Computed values

crystal	system	theory	remark	Hf 4f7/2 binding energy shift relative to the substrate peak [eV]
hydroxyl-covered monoclinic HfO2(001) with a bridging OH density of 7.6 × 10¹⁴ cm⁻²	surface Hf atom (bonded to 7 O, and to N of the adsorbate; 1.3 Å below the adsorbate-free surface's top heavy atom) beside intact adsorbed N2H4, coverage 0.95 × 10¹⁴ cm⁻²	PBEsol ΔSCF on r²SCAN+rVV10 geometries	its lab check passed, but had no case like this; less sure for a transition metal in a compound	0.22